gas-phase ion-pair formation e⁻ + CoFCl(tmeda) → CoF(tmeda)⁺ + Cl⁻ + e⁻, tmeda: tetramethylethylenediamine
functional: r2SCAN-D4//ωB97X-D3(BJ)
remark: not checked against measurements
0 K thermochemical threshold energy: 6.25 eV

gas-phase dissociative ionization e⁻ + Sn(OH)(iPr-amd) → Sn(OH) + iPr-amd⁺ (rearranged) + 2 e⁻, iPr-amd: N,N'-diisopropylacetamidinato
functional: PBE0-D3(BJ)//ωB97X-D3(BJ)
remark: not checked against measurements
0 K thermochemical threshold energy: 9.08 eV

AsH(NiPr2)⁻ formation by electron attachment to gas-phase AsH2(NiPr2) with loss of a neutral hydrogen atom
functional: B2GP-PLYP-D3(BJ)//ωB97X-D3(BJ)
remark: not checked against measurements
0 K thermochemical threshold energy: 1.88 eV

gas-phase dissociative electron attachment e⁻ + AsMe2(NEtMe) → AsMe(NEtMe) + CH3⁻
functional: B2GP-PLYP-D3(BJ)//ωB97X-D3(BJ)
remark: not checked against measurements
0 K thermochemical threshold energy: 2.57 eV

gas-phase ion-pair formation e⁻ + Co(CO)(NO)(py) → Co(NO)(py)⁻ (rearranged) + CO⁺ + e⁻, py: pyridine
functional: r2SCAN-D4//ωB97X-D3(BJ)
remark: not checked against measurements
0 K thermochemical threshold energy: 14.62 eV

gas-phase dissociative electron attachment e⁻ + BMe2Ph → BMe2 + Ph⁻
functional: PBE0-D3(BJ)//ωB97X-D3(BJ)
remark: not checked against measurements
0 K thermochemical threshold energy: 3.90 eV

electron-impact ion-pair formation from gas-phase AlCl(NiPr2) yielding AlCl⁻ and rearranged NiPr2⁺
functional: CCSD(T)//ωB97X-D3(BJ)
remark: not checked against measurements
0 K thermochemical threshold energy: 6.40 eV

the gas-phase dissociative electron attachment e⁻ + Se(tBu)2 → Se(tBu)⁻ + tBu
functional: r2SCAN-D4//ωB97X-D3(BJ)
remark: not checked against measurements
0 K thermochemical threshold energy: 0.24 eV

the gas-phase ion-pair formation e⁻ + SeH(NiPr2) → Se(NiPr2)⁺ + H⁻ + e⁻
functional: ωB97M-V//ωB97X-D3(BJ)
remark: not checked against measurements
0 K thermochemical threshold energy: 9.18 eV

hmds⁻ + SiF3 channel of dissociative electron attachment to gaseous SiF3(hmds), hmds: bis(trimethylsilyl)amido
functional: r2SCAN-D4//ωB97X-D3(BJ)
remark: not checked against measurements
0 K thermochemical threshold energy: 2.58 eV

the gas-phase dissociative ionization e⁻ + Cu(acac)(C2Me2) → Cu(C2Me2)⁺ + acac + 2 e⁻, C2Me2: 2-butyne, acac: acetylacetonato
functional: B2GP-PLYP-D3(BJ)//ωB97X-D3(BJ)
remark: not checked against measurements
0 K thermochemical threshold energy: 10.51 eV

gas-phase dissociative ionization e⁻ + Ru(NH2)(hfac)(CO)2 → Ru(NH2)(CO)2 + hfac⁺ (rearranged) + 2 e⁻, hfac: hexafluoroacetylacetonato
functional: ωB97M-V//ωB97X-D3(BJ)
remark: not checked against measurements
0 K thermochemical threshold energy: 13.58 eV